Calculated properties

Formula & Symmetry & System & Theory & Result \\
\hline
LaYRu2Co2B4 & #21 & -0.75% uniaxial strain along [100] & CHGNet 0.3.0 (machine-learned potential) & E_strained − E_unstrained 0.336 meV per atom; uniaxial normal stress (compression negative) -1.009 GPa \\
Cs2HgGeSe4 & #121 & -2.4% uniaxial strain along [110] & r2SCAN+rVV10+SOC & E_strained − E_unstrained 1.068 meV per atom; uniaxial normal stress (compression negative) -0.449 GPa \\
YCoAl2 intermetallic & #63 & +0.5% uniaxial strain along [100] & PET-OMat-S (machine-learned potential) & E_strained − E_unstrained 0.109 meV per atom; uniaxial normal stress (compression negative) 0.383 GPa \\
BaMg2O3 & Immm & -2.25% biaxial strain in the (010) plane, other dimensions held & rigid-ion Morse (force field) & E_strained − E_unstrained 11.18 meV per atom; mean in-plane stress σ∥ (positive = tensile) -6.377 GPa \\
ordered SrBr0.75Cl1.25 & #6 & +3.6% shear strain between [100] and [010] & PBEsol & E_strained − E_unstrained 1.188 meV per atom; shear stress component 0.342 GPa \\
corundum-type In2O3 & #167 & -0.75% biaxial strain in the (11-20) plane & PET-OMAD-S+D3(BJ) (machine-learned potential) & E_strained − E_unstrained 1.034 meV per atom; mean in-plane stress σ∥ (positive = tensile) -1.786 GPa \\
BaCdOSe & P63mc & -0.75% biaxial strain in the (0001) plane & LDA & E_strained − E_unstrained 0.872 meV per atom; mean in-plane stress σ∥ (positive = tensile) -0.788 GPa \\
Be2Al2Si2P5N & #1 & -2.4% uniaxial strain along [100] & PBEsol & E_strained − E_unstrained 4.837 meV per atom; uniaxial normal stress (compression negative) -4.080 GPa \\